At the hybrid DFT (HSE06) level, a (11-20)-oriented surface of CdNa4As2 (space group No. 166) (10.2 Å film) shows a calculated direct band gap of 1.115 eV.
According to OFR2, the (0001) surface of Na3ScBr6 (space group P-31c) (12.9 Å film) has a calculated direct band gap of 3.738 eV.
At the hybrid DFT (HSE06) level, a (11-20)-oriented surface of PtCs2F6 (space group No. 164) (9.3 Å film) shows a calculated direct band gap of 4.449 eV.
According to DFT (r2SCAN), a (11-20)-oriented surface of SnLiRbCl6 (space group No. 149) (6.5 Å film) has a calculated direct band gap of 3.473 eV.
At the HISS level, a (010) surface slab of Mg2BN2Br (about 10 Å thick) shows a calculated direct band gap of 4.044 eV.
At the r²SCAN+D3(BJ) level, HfPt4S4Se6 (space group C2/m) shows a calculated direct band gap of 0.760 eV.
According to hybrid DFT (HSE06), AgGaOS (space group P21/c) has a calculated direct band gap of 1.885 eV.
At the vdW-DF level, BaLaNO (space group R3m) shows a calculated direct band gap of 1.077 eV.
According to HSE12s, the (010) surface of Mg6S5Se (space group C2/m) (11.1 Å film) has a calculated direct band gap of 2.699 eV.
According to hybrid DFT (HSE06), a (010)-oriented surface of La2OS2 (space group No. 36) (7.6 Å film) has a calculated direct band gap of 3.147 eV.
According to HSE12, Pt3Ti2Se10 (space group No. 12) has a calculated direct band gap of 0.772 eV.
At the MS1 level, a (010)-oriented surface of SrHOBr (space group No. 12) (10.6 Å film) shows a calculated direct band gap of 4.713 eV.
Measurements on bulk HfO2 (phase not stated) find a smallest direct gap of 5.9 eV. At the PBE0@PBE level, a (100)-oriented surface of HfO2 (space group No. 137) (7.1 Å film) (remark: doubtful: the cells may differ in a second way, such as a distortion that only some of them made, so their differences needn't come from the stated change) shows a calculated direct band gap of 6.220 eV.
According to hybrid DFT (HSE06), a (100)-oriented surface of CaBa2S3 (space group No. 71) (4.3 Å film) has a calculated direct band gap of 3.127 eV.
According to GW (G0W0@r²SCAN), the (100) surface of CaHfS3 (space group Pnma) (3.5 Å film) has a calculated direct band gap of 2.244 eV.
According to hybrid DFT (HSE06), the (001) surface of Na2TiO3 (space group C2/c) (5.0 Å film) has a calculated direct band gap of 4.759 eV.
According to HISS, Tl2CaBr4 (space group No. 12) has a calculated direct band gap of 4.738 eV and a directionally averaged hole effective mass (harmonic mean) of 1.024 m_e.
At the hybrid DFT (HSE06) level, the (100) surface of SnPtO4 (space group Cmmm) (9.8 Å film) shows a calculated direct band gap of 0.651 eV.
According to hybrid DFT (HSE06), a (010)-oriented surface of HgSn2Pb2S5 (space group No. 8) (6.2 Å film) has a calculated direct band gap of 1.445 eV.
According to hybrid DFT (HSE06), AlGaBAs3 (space group No. 8) has a calculated direct band gap of 1.690 eV and a directionally averaged hole effective mass (harmonic mean) of 0.208 m_e.
According to hybrid DFT (HSE06), a (110) film of MgF2 (about 10 Å thick) has a calculated direct band gap of 8.039 eV.
According to HSE12, a (110)-oriented surface of ZrSrO3 (space group No. 15) (11.1 Å film) has a calculated direct band gap of 4.003 eV.
According to GW (G0W0@r²SCAN), a (001)-oriented surface of SnPdS (space group No. 198) (9.2 Å film) has a calculated direct band gap of 0.969 eV.
At the HSEsol level, a (010) surface slab of Ga3PAs2 (about 10 Å thick ({10-10} on the underlying hexagonal axes), with Sb for the outermost As) shows a calculated direct band gap of 0.897 eV.
According to hybrid DFT (HSE06), a (110)-oriented surface of Sn2Pb3S3Se2 (space group No. 107) (5.9 Å film) has a calculated direct band gap of 1.958 eV.
At the DFT-PBEsol level, a (110)-oriented surface of Cd2BeO3 (space group No. 36) (5.0 Å film) shows a calculated direct band gap of 1.624 eV.
At the HISS+SOC level, a (11-20)-oriented surface of WAlLaO6 (space group No. 149) (5.1 Å film) shows a calculated direct band gap of 5.338 eV.
At the hybrid DFT (HSE06) level, a (010) film of SrSn2Se3 (about 11 Å thick (on the ordered crystal's own axes), with S for the outermost Se) shows a calculated direct band gap of 1.504 eV.
According to BEEF-vdW, AgScTe2 (space group No. 113) has a calculated direct band gap of 0.446 eV.
According to hybrid DFT (HSE06), a (001)-oriented surface of ordered Mg0.5Zn0.5S (space group No. 62) (6.9 Å film) has a calculated direct band gap of 3.825 eV.
According to hybrid DFT (HSE06), ordered CdS0.5Se0.5 (space group No. 59) has a calculated direct band gap of 0.782 eV.
At the SCAN+rVV10 level, a (100)-oriented surface of Sn3O4 (space group No. 55) (18.2 Å film) shows a calculated direct band gap of 1.122 eV.